We ran r²SCAN with HSE06 band edges on a native sodium interstitial (Na_i) in CsNa8B21O36 (I-4) (in the growth that favours it most) (remark: further charges may be stable) and found that its defect formation energy at the valence band maximum (q = +1) is -3.67 eV and its defect formation energy at the valence band maximum (q = -1) is 8.48 eV.